Task: estimate the r2SCAN+rVV10 result for the etch step (*Cl)3(*O)(*OH)HfCl → the surface without it + HfCl4(g) (HfCl4 leaving; once the site has reacted with 4 HCl) on bare (001) surface of monoclinic HfO2 (1.06 nm² slab cell) (remark: not checked against measurements; a lower path may exist; it's only for a move to another site; the saddle may be that of another motion; the surface is metastable, as it has a lower form).
Answer: ETS − E_intermediate 0.53 eV, Ea,rev (from the adsorbed products) 1.46 eV and maximum energy climb along the path through desorption, from any state to a later one 2.73 eV